First-principles data

Calculations on a surface Si atom (bonded to 3 Si, and to Cl of the adsorbate; 0.4 Å below the adsorbate-free surface's top heavy atom; one of 4 alike) beside reacted GeCl4 (split into Cl2Ge (on Si) and 2 × Cl (on Si)) on bare Si(100), with buckled dimers (p(2×2)) (coverage 0.85 per nm²) with r2SCAN+rVV10 (remark: other products may be lower) yield a shortest bond length Si-Si of 2.35 Å, a longest bond length Si-Si of 2.41 Å and a bond length Si-Cl (to the adsorbate) of 2.31 Å.